{"compound": "Rh2Si", "space_group": "Fm-3m, no. 225", "method": "G0W0@r²SCAN", "inelastic lifetime τ of 2 eV electrons in the G0W0 approximation [fs]": 8.2, "inelastic mean free path (IMFP) of 2 eV electrons from G₀W₀ [nm]": 6.7, "inelastic mean free path (IMFP) of 5 eV electrons from G₀W₀ [nm]": 2.3, "G0W0 quasiparticle lifetime of holes 2 eV below the Fermi level [fs]": 3.0, "hole λ_inel (2 eV, G₀W₀) [nm]": 1.0}
{"compound": "PdGa2", "space_group": "Fm-3m", "system": "(331) surface", "method": "r2SCAN", "work function Φ [eV]": 4.51}